* Er2SiO5 (C2/c, monoclinic): DFT-r2SCAN (remark: 4f levels left out) calculated band gap 4.87 eV
* GaSiSe (P63mc, hexagonal): r²SCAN+D4 bulk modulus 38 GPa